formula, case, functional, remark, result
hydroxyl-covered monoclinic HfO2(-111) with OH densities of 2.3 nm⁻² (terminal) and 2.3 nm⁻² (bridging), "N atom (bonded to H and 2 C, and to Hf of the surface; donating an H bond to O) of intact adsorbed HNMe2, adsorbed at an areal density of 0.76/nm²", HSE06 ΔSCF on r2SCAN+rVV10 geometries, "its lab check passed, but had no case like this", "N 1s BE (vs. E_vac of the adsorbate-free surface, one-point calibration to experiment) 404.65 eV"
AlN(10-10) (clean surface), "surface N atom (bonded to 3 Al, and to Al of the adsorbate; level with the adsorbate-free surface's top heavy atom; one of 2 alike) beside intact adsorbed AlCl3, adsorbed at an areal density of 1.08/nm²", PBEsol ΔSCF on r2SCAN+rVV10 geometries, "its lab check passed, but had no case like this; at best metastable, as a reacted form is lower", "N 1s BE (vs. E_vac of the adsorbate-free surface, one-point calibration to experiment) 401.54 eV; ΔBE(N 1s) vs. the substrate peak 0.18 eV"
Mo(110) surface with a 1/2 ML (2×1) oxygen overlayer in threefold sites, "N atom (in C6H18N3Ti; bonded to 2 C and Ti; one of 2 alike) of the adsorbed product of the step Ti(NMe2)4 → Ti(NMe2)3* + NMe2*, adsorbed at an areal density of 0.89/nm²", PBEsol ΔSCF on r2SCAN+rVV10 geometries, "its lab check passed, but had no case like this; the product may have lower forms", Fermi-referenced N 1s XPS binding energy calibrated to a single measured peak 397.96 eV
a-Al2O3 (7.2 OH/nm²), "N atom (bonded to H and 2 C) of intact adsorbed imidazole, adsorbed at an areal density of 0.90/nm²", r2SCAN ΔSCF on r2SCAN+rVV10 geometries, "one small patch, and a learned potential made the glass; the surface is metastable, as it has a lower form", "N 1s BE (vs. E_vac of the adsorbate-free surface, one-point calibration to experiment) 407.42 eV"
β-Si3N4(10-10) termination carrying 4.5 NH2 + 4.5 NH per nm², "surface N atom (bonded to 2 H and Si, and to Hf of the adsorbate; donating an H bond to N; level with the adsorbate-free surface's top heavy atom) beside the adsorbed product of the step N-H* + HfCl4 → N-HfCl3* + HCl, adsorbed at an areal density of 0.76/nm²", PBEsol ΔSCF on r2SCAN+rVV10 geometries, "its lab check passed, but had no case like this; the product may have lower forms", "N 1s BE (vs. E_vac of the adsorbate-free surface, one-point calibration to experiment) 403.07 eV; ΔBE(N 1s) vs. the substrate peak 1.60 eV"
α-cristobalite SiO2(101) with 4.9 single silanols per nm², "N atom (in C6H16HfN2; bonded to 2 C and Hf; one of 2 alike) of the adsorbed product of the step O-H* + O-Hf(NEtMe)3* → (O)2Hf(NEtMe)2* + HNEtMe (earlier: Hf(NEtMe)4 binds at O-H and loses NEtMe as HNEtMe), coverage 0.61 per nm²", HSE06 ΔSCF on r2SCAN+rVV10 geometries, "its lab check passed, but had no case like this; the product may have lower forms", "N 1s BE (vs. E_vac of the adsorbate-free surface, one-point calibration to experiment) 403.44 eV"
Si(100)-(2×1) slab with one NH2 at the same end of every dimer in a row and one H at the opposite end, "surface N atom (bonded to 2 H and Si, and to Mo of the adsorbate; 0.1 Å below the adsorbate-free surface's top heavy atom; N-Si 1.80 Å, N-adsorbate Mo 2.35 Å) beside intact adsorbed MoO2Cl2, adsorbed at an areal density of 0.85/nm²", r2SCAN ΔSCF on r2SCAN+rVV10 geometries, "its lab check passed, but had no case like this; at best metastable, as a reacted form is lower", "N 1s BE (vs. E_vac of the adsorbate-free surface, one-point calibration to experiment) 403.13 eV"
"Ru(0001), with a quarter layer of O in hcp hollows (2×2)", "N atom (bonded to 2 C and Zr, and to Ru of the surface; one of 2 alike) of intact adsorbed Zr(NMe2)4, coverage 0.99 per nm²", RPBE ΔSCF on r2SCAN+rVV10 geometries, "its lab check passed, but had no case like this", Fermi-referenced N 1s XPS binding energy calibrated to a single measured peak 397.59 eV